Simulation summary

| Crystal | Symmetry | Method | 400–700 nm absorption cross section per volume of a sphere in water in the small-particle limit [μm²/μm³] | 700–1350 nm absorption cross section per volume of a sphere in water in the small-particle limit [μm²/μm³] |
|---|---|---|---|---|
| orthorhombic In4PtRhLa2 | Amm2 | r2SCAN meta-GGA | 14 | 5.8 |